Calculated properties

Task: estimate the DFT-r2SCAN result for trigonal In2Al2NP3 in P3m1, #156 (in the unit cell of Ga2Al2NP3) (remark: doubtful: the result may have an error that comes from the set-up or the analysis).
Answer: mean radius of the first coordination shell around the indium site 2.319 Å

Q: What does DFT-r2SCAN give for In4CuO7 in C2/m?
A: The mean radius of the first coordination shell around the indium site is 2.227 Å.

Task: estimate the DFT-r2SCAN result for monoclinic In3BN3P in Cm, #8 (remark: doubtful: the result may have an error that comes from the set-up or the analysis).
Answer: mean radius of the first coordination shell around the indium site 2.201 Å

Q: What does DFT-PBEsol give for In3Te2S2 in C2/m?
A: The mean radius of the first coordination shell around the indium site is 2.658 Å.

Task: estimate the DFT-r2SCAN result for monoclinic PdAuAg2In6 in P2, #3.
Answer: mean radius of the first coordination shell around the indium site 2.992 Å

Task: estimate the DFT-r2SCAN result for Al3In3N3P2As in P1 (on the lattice of Al3Ga3N3P2As) (remark: doubtful: the result may have an error that comes from the set-up or the analysis).
Answer: mean radius of the first coordination shell around the indium site 2.202 Å